Simulation summary

Formula; Space group; System; Method; Remark; Seebeck coefficient at 900 K and a carrier concentration of 1e+18 cm⁻³ [μV/K]; Seebeck coefficient at 900 K and a carrier concentration of 1e+19 cm⁻³ [μV/K]; Seebeck coefficient at 900 K and a carrier concentration of 1e+20 cm⁻³ [μV/K]; Seebeck coefficient at 900 K and a carrier concentration of 1e+21 cm⁻³ [μV/K]
Zn2SnSiP4; I-4; electrons; r2SCAN + SOC; -; -632; -437; -264; -137
BiMg2O2(PO4); Cmcm; electrons; r2SCAN + SOC; -; -702; -504; -306; -108
ErZnAsO; P4/nmm; holes; HSE; -; 724; 525; 327; 134
Sr2PdO3; Immm; electrons; r2SCAN + SOC; The undoped crystal's own electrons and holes change the coefficient by 10 μV/K or more up to 10¹⁹ per cm³ at 600 K and up to 10²⁰ at 900 K, and the second set's often at heavier doping and lower temperature too. Those values hang on the gap, and on giving electrons and holes the same relaxation time. r2SCAN usually makes a gap too narrow. HSE06 gives these bands a gap of 2.03 eV; -236; -277; -296; -118
chalcopyrite silver gallium selenide; I-42d; holes; r2SCAN + SOC; The undoped crystal's own electrons and holes change the coefficient by 10 μV/K or more up to 10¹⁸ per cm³ at 900 K, and the second set's often at heavier doping and lower temperature too. Those values hang on the gap, and on giving electrons and holes the same relaxation time. r2SCAN usually makes a gap too narrow. HSE06 gives these bands a gap of 1.41 eV; 526; 496; 309; 150
Sr2Sc2(B2O5)(BO3)2; P-1; electrons; r2SCAN + SOC; The electrons are so heavy that they may hop rather than move in bands, which the calculation assumes; -839; -641; -443; -247
AgCN4H4; P-1; electrons; HSE06 + SOC; -; -756; -557; -360; -169
As2Te3O11; P-1; electrons; r2SCAN + SOC; -; -685; -487; -291; -123